Compound; Case; Functional; Mixing energy relative to isostructural In4Se3S and In4Te3S sheets [meV per atom]
In4TeSe2S; sheet; PET-MAD-S 1.6 (machine-learned potential); 1.334
ordered InTe0.375Se0.375S0.25; isolated sheet; PET-MAD-S 1.6 (machine-learned potential); 0.221